| Formula | Space group | Method | Result |
|---|---|---|---|
| Ba3Au4 | Immm, #71 | r2SCAN | ΔE_f -0.8 eV atom⁻¹ |
| TiMnPd6 | P4/mmm, #123 | r2SCAN | ΔE_f -0.5 eV atom⁻¹ |
| Na2I3Br6 | C2/c, #15 | r2SCAN+rVV10 | mean atomic volume 34 Å³ per atom |
| YbRh(CO3)2 | P-1, #2 | HSE06 | calculated spin-resolved band gap (one channel) 3.42 eV |
| C14H18Cl2HgN2 | P-4b2 | r2SCAN+rVV10 shifted to the HSE06 gap | threshold energy for direct absorption of 1 per micrometer 4.53 eV; calculated onset energy in excess of the band gap E_g 0.43 eV; threshold energy for direct absorption of 10 per micrometer 5.33 eV; direct absorption coefficient at 589 nm 0.00 per μm; ideal PCE at 0.5 μm absorber thickness (direct transitions only) 0.0 % |
| LaPdAu2 | Cmcm, #63 | r2SCAN | electronic density of states at the Fermi level N(E_F) 0.33 per eV per atom |
| Ti2CrGa | P4/mmm, #123 | r2SCAN | elastic constant C11 229 GPa; elastic constant C12 90.2 GPa; elastic constant C13 101 GPa; elastic constant C33 213 GPa; elastic constant C44 87.8 GPa; elastic constant C66 96.1 GPa |
| K2LiP | Cmcm, #63 | r2SCAN + spin-orbit coupling | energy separation of the spin-split valence bands 0.00 meV; valence-band spin-splitting constant 0.00 eV Å; conduction-electron spin splitting 0.00 meV; conduction band spin splitting parameter α_c 0.00 eV Å |